[r²SCAN+rVV10] otherwise H-covered Si(110), band of the Si-H stretch of SiH bonded to three Si (mixed with the As-H stretch of AsH2 bonded to Ge; 2 modes per cell) at the reacting site after the step AsH3(g) → AsH2* + H* (at two bonded surface atoms (bare Ge and bare Ge)), 1.3 nm² cell (remark: not checked against measurements; the product may have lower forms): infrared band strength per cell for out-of-plane polarisation = 12 km/mol
[DFT-r2SCAN] monoclinic HfO2 [P21/c], N on O's site next to Ta on Hf's site, on the O site with 3 Hf neighbours at a mean 2.08 Å, net spin 0 μB at charge +2 and 1 μB at charge +1 (remark: one charge is never the lowest (negative U); the carrier changes its orbital on the way; one vibration describes it poorly; from an extrapolated curve; such barriers missed their lab check, and real ones can be far lower): ΔE_b for electron capture, q = +2 (classical, from potential energy curves along the configuration coordinate) = 0.00 eV
[DFT-HSE06] magnesium oxide, Li–Li complex (Li_Mg–Li_Mg), charge 0, spin 1, about D2h symmetry, nucleus: O with 6 Mg at 2.10 to 2.17 Å, 2.77 Å from the atom with the most spin, mean of 2 alike (remark: HSE06, which gave the structure, may spread the hole too far): ¹⁷O Fermi contact term = -6.76 MHz, anisotropic ¹⁷O hyperfine coupling constant b (A∥ = a + 2b) = -9.86 MHz, ¹⁷O NQCC = -2.45 MHz, EFG asymmetry parameter η = 0.19, Voronoi spin population of the atom = 0.116 electrons, s-projected spin magnetization within the atom's PAW sphere = 0.003 electrons
[RPBE on rescaled rev-vdW-DF2 geometries] substitutional Co atom in the top layer of Ru(10-11) (remark: the same calculation in rev-vdW-DF2 missed its lab check on pure metals; reference state: a lower magnetic state may have been missed): E_seg (vs. equivalent site 4.4 Å deep, negative when this site is preferred) = -0.34 eV
[HISS] Ga dangling bond (backed by three N) with Zn in place of the Ga near the interface of Al2SiO5 on GaN(0001), 0.8 Å inside GaN from interface 1, Al2SiO5/GaN on the (0001) Ga face (remark: one site in one model; a hybrid's energy for a metal is a doubtful reference; not checked against measurements): passivation reaction energy (negative if exothermic) exchanging atoms with hcp Zn and α-Ga (Fermi level at mid-gap of GaN) = 0.52 eV
[r²SCAN molecular dynamics] alumina, recoil event initiated on the aluminum sublattice, corundum-type, single 15.7 eV recoil event in a cell of 190 atoms at 0 K, primary knock-on atom bonded to 6 O, launched ~3° off [000-1] and 61° off the vector to a bonded neighbour, aimed to miss the Al atom 3.8 Å ahead by 0.2 Å: number of surviving interstitials, off-site atoms and antisites = 1, number of same-species replacements = 0.00, final displacement of the primary knock-on atom = 0.0 Å
[r²SCAN on r²SCAN+rVV10 geometries] amorphous SiO2 with 4.1 OH per nm², V atom (in C3H7O2V; bonded to 2 O, and to 2 O of the surface) of the adsorbed product of the step O-H* + O-VO(OiPr)2* → (O)2VO(OiPr)* + iPrOH (earlier: VO(OiPr)3 binds at O-H and loses OiPr as iPrOH), coverage 0.69 per nm² (remark: one small patch, and a learned potential made the glass; the surface is metastable, as it has a lower form; the product may have lower forms; less sure, as electrons probably drifted into a level that the hole pulls down): atoms-in-molecules (AIM) charge on V with the core vacancy present and its charge counted = 1.91 e, extra electrons in the adsorbate's Bader volumes with the core hole relative to the ground state (overestimate of charge transfer) = 0.58
[LC-ωPBE-D3(BJ)/SMD//B3LYP-D4] Si–O bond cleavage in the zirconium silicate cluster model SiF3–OZr(OH)3 by F⁻ in aqueous solution, 1 M etchant, 3 more waters treated explicitly, associative channel (remark: this method missed its lab check; includes the metal's uptake of water; the metal may hold too few waters; forms with a further bridge, which can be much lower, were left out): Gibbs free energy change for forming the third intermediate (adduct) from the isolated reactants at 25 °C = -53.4 kJ/mol, Gibbs free energy change at 25 °C on going from the separated reactants to transition state 4 (breaking of the Si-O bond) = -9.1 kJ/mol, free energy of the product complex with respect to the isolated reactants at 25 °C = -28.9 kJ/mol
[DFT-r2SCAN] amorphous InGaZnO_x (In/Ga/Zn molar ratio 10/1/1), In atom (bonded to 5 O; 3.41 Å from the defect) at interstitial H (charge -1; as a hydroxyl; nearest metals In at 2.4 Å, In at 2.7 Å, In at 2.8 Å, Ga at 2.9 Å and In at 3.4 Å) (remark: not checked against measurements; a learned potential made the glass; the structure isn't a minimum in HSE06; it may ionize in a larger cell; metals trap two of the electrons, and in HSE06 such forms are almost never as stable as charge +1; includes a lasting rearrangement of the glass; without the cell's charged background, about 0.2 eV higher per unit of positive charge; with the core hole its sign may differ): initial-state ΔBE(In 1s) vs. the In mean in the defect-free film = 0.07 eV, In 1s BE shift (initial state only, same atom, defective minus pristine) = -0.01 eV
[harmonic transition-state theory on RPBE//rev-vdW-DF2] the reaction N2H4* + I* → NH2NH* + HI* on Mo/N-terminated β-Mo2N(001): lg(k_f/s⁻¹) at 200 °C, site-normalised, unit coverages = -4.8, lg(k_f/s⁻¹) at 300 °C, site-normalised, unit coverages = -1.6, lg(k_f/s⁻¹) at 400 °C, site-normalised, unit coverages = 0.6, log10 of the reverse rate constant in s⁻¹ at 300 °C, per site at unit coverages = 11.4
[LAK on r²SCAN geometries] amorphous InGaO_x (In/Ga = 1/5), O atom (bonded to 4 Ga; 3.94 Å from the defect) at an O vacancy holding two H (charge +2; as one H on metal and a hydroxyl; the missing O was bonded to 3 Ga; nearest metals Ga at 1.8 Å, Ga at 2.1 Å, Ga at 2.1 Å, Ga at 3.1 Å and Ga at 3.6 Å) (remark: such values missed their lab check; a learned potential made the glass): ¹⁷O quadrupole coupling C_Q (eQV_zz/h) = -3.09 MHz
[PBEsol ΔSCF on r²SCAN+rVV10 geometries] pristine Ir(111), O atom (bonded to 3 Ir of the surface) of the adsorbed product of the step OH* → O* + H* (earlier: OH is adsorbed alone), at a coverage of 0.98/nm² (remark: the product may have lower forms): O 1s binding energy (referenced to the Fermi level, calibrated to one measured line) = 530.49 eV
[r²SCAN+rVV10 with PBEsol's Born charges and ε∞] halite-structure MgO with 2 B on the Mg sublattice and 2 N on the O sublattice, 16 formula units per cell, lowest arrangement found, stress-free, space group Cc, pseudocubic axes a ≤ b ≤ c, single domain at 0 K and fixed strain (remark: not checked against measurements; the rock-salt cell is probably only metastable; r2SCAN+rVV10 misses the rise in permittivity seen in real (Be,Mg)O films): large-signal permittivity along c over ±1 MV/cm = 10.4, electric polarisation induced by a 1 MV/cm field in the less polarisable sense of the c axis = 0.83 μC/cm², dielectric energy density at 1 MV/cm along the stiffer of the ±c directions = 0.41 J/cm³, field-induced polarization at 1 MV/cm along c (softer field polarity) = 0.83 μC/cm², capacitive energy density at a c-axis field of 1 MV/cm (dielectrically softer polarity) = 0.42 J/cm³
[CCSD(T)//ωB97X-D3(BJ)] gas-phase dissociation MgCp(iPr) → MgCp + iPr (remark: not checked against measurements): bond dissociation energy D_0 = 2.27 eV
[DFT-r2SCAN] tantalum phosphide [I4_1md], free-standing (001) nanofilm (thickness 0.57 nm), thickness: 4 atomic layers, termination: asymmetric (Ta on top), top-side adsorbate: ordered H at 9 atoms/nm², temperature: 300 K, transport axis: in-plane <100> with the higher conductance (remark: not checked against measurements; the relaxation wasn't fully converged; magnetic here, unlike the bulk, perhaps spuriously; functionals differ widely on its moments): ballistic Landauer conductance per unit width at μ − E_F = -0.2 eV = 4.03 G₀/nm, ballistic Landauer conductance per unit width at μ − E_F = -0.1 eV = 3.57 G₀/nm, ballistic Landauer conductance per unit width at μ − E_F = +0.1 eV = 3.44 G₀/nm, ballistic Landauer conductance per unit width at μ − E_F = +0.2 eV = 3.72 G₀/nm
[LAK on r²SCAN geometries] amorphous InGaZnO_x (In/Ga/Zn molar ratio 1/2/1), O atom (bonded to 1 In and 2 Ga; 3.06 Å from the defect) at an O vacancy holding two H (charge +2; as one H on metal and a hydroxyl; the missing O was bonded to 2 Ga and 1 Zn; nearest metals Ga at 1.6 Å, Zn at 2.7 Å, Ga at 2.8 Å, Ga at 2.8 Å and Ga at 3.1 Å) (remark: such values missed their lab check; a learned potential made the glass): ¹⁷O quadrupole coupling C_Q (eQV_zz/h) = 4.39 MHz
[r²SCAN+rVV10] single nickel atom on the (100) face of gold: nearest-neighbor Au distance at the saddle point of the minimum-barrier hop = 2.43 Å, z_TS − z_top(clean) for the lowest-barrier hop = 1.80 Å, net Bader charge at the saddle point of the lowest-energy hopping path = 0.40 e, abs(m_s) of the adatom from Hirshfeld partitioning, saddle point of the lowest-barrier hop = 1.23 μB
[r²SCAN + transition-state theory with a kT/h prefactor] O vacancy close to the Si(001)/HfO2 interface, 1.1 Å into the amorphous HfO2 from interface 1, the upper (001) face of Si against HfO2, total charge 0, reaction: the O vacancy + H2 → 2 H on its cations (remark: one path at one site in one model; the bonds that change differ from those named; more than one step, with one saddle converged; the reactants have a lower arrangement; not checked against measurements): log10 of the forward rate constant (s⁻¹) from the ZPE-corrected barrier at 125 °C = 6.8, log10 of the forward rate constant (s⁻¹) from the ZPE-corrected barrier at 400 °C = 9.5
[DFT-PBEsol] Zn diffusion along the coincidence-site-lattice interface between Cu(111) and β-Si3N4(0001), coincidence-site match of 9:1 surface cells, θ = 0°, Si3N4 strain -0.3%, -0.3% (remark: the same calculation in r2SCAN missed its lab check; an idealized interface; may depend on the cell's width): activation energy for migration of the Zn interstitial or interstitialcy along [-101] = 2.06 eV, activation energy for migration of the Zn interstitial or interstitialcy along [1-21] = 2.06 eV
[DFT-HSE06] an In vacancy near the interface of Al2O3 on In-terminated InP(001), 9.4 Å into the InP from interface 2, the lower cation-terminated (001) face of InP against Al2O3, at a site bonded to 4 P (remark: one site in one model; a metastable level; the defect moves or rebonds away from this site; this method missed its lab check; includes rebonding): vertical transition level relative to the valence band maximum of InP, q = 0 → +1 = 0.88 eV, ionic relaxation energy in charge state +1 after a vertical transition from charge state 0 = 0.35 eV, ΔQ between the relaxed geometries of charge states +1 and 0 = 26.5 amu^½ Å
[HSE06 ΔSCF on r²SCAN+rVV10 geometries] amorphous InGaZnO4 with a surface OH density of 6.9 nm⁻², C atom (bonded to 2 H, N and C; C-N 1.50 Å, C-C 1.52 Å; one of 2 alike) of intact adsorbed SiH2(NEt2)2, at a coverage of 0.43/nm² (remark: its lab check passed, but had no case like this; one small patch, and a learned potential made the glass; the surface is metastable, as it has a lower form; at best metastable, as a reacted form is lower; a bond of the surface opens): binding energy E_b of the carbon 1s level with respect to the vacuum level of the surface without adsorbates (calibrated to one measured line) = 290.38 eV
[DFT-HSE06] zinc-blende Si0.5Ge0.5, H–vacancy complex (H_i–V_Ge), ordered alloy, total magnetic moment 1 μB for q = 0 and 0 μB for q = -1 (remark: the same atoms are lower as another defect; the spin is unsure; from an extrapolated curve; such values missed their lab check): structural relaxation energy of the q = 0 state from the atomic positions of the q = -1 state = 0.26 eV, Huang-Rhys parameter for charge state 0, from the relaxed geometry of charge state -1 = 20
[DFT-r2SCAN] amorphous InGaZnO_x (In/Ga/Zn molar ratio 2/1/2), Ga atom (bonded to 5 O; 3.27 Å from the defect) at an O vacancy holding two H (charge +2; as one H on metal and a hydroxyl; the missing O was bonded to 2 In and 1 Zn; nearest metals In at 1.8 Å, Zn at 2.5 Å, Zn at 2.7 Å, In at 2.8 Å and Zn at 3.2 Å) (remark: such values missed their lab check; a learned potential made the glass; the structure isn't a minimum in HSE06; includes a lasting rearrangement of the glass; the sign means little, as η is near 1): C_Q(⁷¹Ga) = 20.0 MHz, EFG asymmetry parameter η = 0.98
[DFT-HSE06] wurtzite GaN [P63mc], interstitial Mo, charge +1, spin 1/2, about C3v symmetry, nucleus: N with 4 Ga at 1.92 to 2.20 Å and 1 Mo at 2.25 Å, 2.25 Å from the atom with the most spin, mean of 3 alike: ¹⁴N HFC principal value A_ii (lowest in magnitude) = -0.88 MHz, ¹⁴N HFC principal value A_ii (second largest in magnitude) = -0.91 MHz, ¹⁴N HFC tensor principal value of greatest magnitude = 5.69 MHz, core-polarization correction to the ¹⁴N Fermi-contact hyperfine coupling = -1.97 MHz
[LAK on r²SCAN geometries] amorphous GaZnO_x (Ga/Zn = 1/1), Zn atom (neighbours O at 1.97, 2.00 and 2.06 Å; H at 1.58 Å; nearest metal Zn at 2.78 Å; 1.58 Å from the defect) at an O vacancy holding one H (charge +1; as H on metal; the missing O was bonded to 1 Ga and 2 Zn; nearest metals Zn at 1.6 Å, Zn at 1.9 Å, Ga at 2.8 Å, Ga at 3.2 Å and Ga at 3.4 Å) (remark: such values missed their lab check; a learned potential made the glass; includes a lasting rearrangement of the glass): ⁶⁷Zn quadrupole coupling constant (C_Q) = -22.1 MHz, EFG asymmetry parameter η = 0.75
[RPBE] Fe [Im-3m], Ni on Fe's site at the 1/2⟨111⟩ edge dislocation, Burgers vector 1/2⟨111⟩, line along ⟨112⟩, glide plane (110), one defect per 7.0 Å of line: nearest-neighbor distance of Ni at the dislocation core = 2.30 Å, Löwdin charge on Ni at the dislocation core = 0.25 e, distance of the lowest-energy site from the dislocation core centre = 0.7 Å, ΔV/V (Voronoi) of its most favorable site in the clean core = -2.3 %
[rev-vdW-DF2 on r²SCAN+rVV10 geometries] one He atom on free-standing monolayer h-BN with a triangular 16-atom hole (ten B and six N) whose 12 rim atoms are replaced by O, the defect, once relaxed, is different on its two sides, one of which is termed upper (remark: r2SCAN+rVV10 missed its lab check on the few such cases measured): adsorption energy E_ads (upper-face physisorbed state, negative if bound) = -0.016 eV
[rev-vdW-DF2] bare Re(0001), ordered monolayer of the carboxylic acid C11H5F17O2 (R-COOH → RCOO* + ½ H2, R = 1H,1H,2H,2H-perfluorodecyl), 2.54 molecules per nm², 1 per cell (remark: this kind of calculation missed its lab check; such changes were mostly too negative): Φ_coated − Φ_uncoated = 0.10 eV
[RPBE//rev-vdW-DF2] reaction TiCpCl3* → TiCl3* + (Cp)* on Si-terminated C54-TiSi2(111) precovered with 17.6 Ti per nm², periodic surface cell of 1.36 square nanometres (remark: DFT didn't follow the whole path): transition-state level on the energy profile, with the gas-phase reactant as zero = -1.73 eV
[PBEsol on HSE06 geometries] 4H-silicon carbide, Si–F complex (Si_C–F_C), 4H polytype, charge 0, spin 1/2, on the quasi-cubic site of C and the quasi-cubic site of C, about C1 symmetry, nucleus: Si with 4 Si at 2.17 to 2.21 Å, part of the defect, 3.51 Å from the atom with the most spin: Voronoi spin population of the atom = 0.016 electrons
[r²SCAN+rVV10] Ni(111) + adatom, added Ni atom (originally bonded to 3 Ni) carrying 1 CO, in-plane supercell area: 1.30 nm2: Bader charge of the Ni atom = 0.36 e, Q_Bader(ligands, total) = -0.63 e, outward displacement of the Ni atom = 0.05 Å, shortest Ni–surface bond length = 2.26 Å, no. of Ni-surface bonds left = 3
[DFT-r2SCAN] interstitial H in the SiO2/Si(110) interface region, 1.3 Å into a-SiO2 from interface 1, 2 Si neighbours at q = +1, 1 Si neighbours at q = -1, E_F = E_VBM(Si), vs. H2 molecules (remark: one site in one model; its rebonding leaves an atom further out short of a bond; not checked against measurements): defect formation energy in charge state 0 = 1.32 eV, defect formation energy in charge state -1 = 1.73 eV